Task: estimate the r²SCAN+rVV10 result for the reaction 1/2 Cl2(g) → Cl(surface) on initially clean Si(100)-p(2×2) with buckled dimers after adsorption of 13.5 Cl atoms per nm² (simulation cell with a 1.18 nm² cross-section parallel to the surface) (remark: this method missed its lab check on metals; a rebuilt layer, which a real surface needn't reach).
Answer: avg. reaction energy, zero to current coverage -2.22 eV and mean ΔE_rxn from 10.2 nm⁻² up to this coverage -1.75 eV

Q: What does rev-vdW-DF2//r²SCAN+rVV10 give for the reaction O(g) → O(surface) on bare Al(100) following oxygen adsorption, 12.6 × 10¹⁴ cm⁻² O added (simulation cell with a 1.27 nm² cross-section parallel to the surface) (remark: r2SCAN+rVV10 missed its lab check; a rebuilt layer, which a real surface needn't reach)?
A: The avg. reaction energy, zero to current coverage is -7.99 eV.

Q: What does rev-vdW-DF2//r²SCAN+rVV10 give for the reaction HF(g) → HF(surface, split or whole) on originally adsorbate-free amorphous HfO2 following an uptake of 5.0 HF per nm² (simulation cell with a 1.20 nm² cross-section parallel to the surface) (remark: not checked against measurements; a rebuilt layer, which a real surface needn't reach; one patch of a glass that a learned potential made)?
A: The avg. reaction energy, zero to current coverage is -1.68 eV and the mean ΔE_rxn from 2.5 nm⁻² up to this coverage is -1.39 eV.